the Bethe-Salpeter equation for an X-ray absorption spectrum (on r²SCAN's bands) run on Zr2ON2 (space group C2/m, No. 12) (remark: at one of N's 3 sites) finished: BSE absorption cross-section at the first N K-edge peak = 1.64 Mb
r²SCAN, for the best-conducting or the mean polarisation run on Y4Ni2InSi4 (space group C2/m) (remark: above a zero of ε1 at 0.77 eV that is too damped to count) finished: ħω_p of the lowest plasmon (most conductive polarisation or polarisation average) = 15.15 eV
HSE06 hybrid DFT run on orthorhombic Sr2Ge (space group Pnma) finished: valence band complexity factor Nv*K* from HSE06 = 3.6, minimum effective mass of holes over all directions at the HSE06 level = 0.21 mₑ, maximum effective mass of holes over all directions with the HSE06 hybrid functional = 2.95 mₑ, smallest HSE06 direct gap between the top two valence bands near the band edge = 0.03 eV, assured p-type complexity factor at the HSE06 level = 3.6, assured DOS mass md* for holes from HSE06 = 1.21 mₑ
HSE06 hybrid DFT run on ZrSnO4 (space group P2/c) finished: computed minimum direct band gap = 5.41 eV, computed E_gap with SO coupling = 5.25 eV
r²SCAN+rVV10 run on double perovskite Ca2MgWO6, (010) surface finished: ionization potential (IP) = 6.63 eV
r2SCAN meta-GGA run on SrB2S4 (space group P21/c, No. 14) finished: bulk elastic modulus = 51 GPa
r²SCAN with the gap of HSE06, with independent particles run on wadsleyite-type Mn2GeO4 finished: Im(ñ) of the film at 193 nm = 0.58, film n at 193 nm = 2.11
r²SCAN+DMFT at 600 K with a fixed double counting run on Mo6Fe11C5 (space group C2/m, No. 12) finished: resistivity change with the assumed scattering rate scaled by 0.1 = 10 %, thermoelectric power factor S²σ of the paramagnetic phase at 600 K from DMFT = 0.0 μW/(cm K²), electronic contribution to the thermal conductivity of the paramagnetic phase at 600 K (DMFT) = 15.2 W/m·K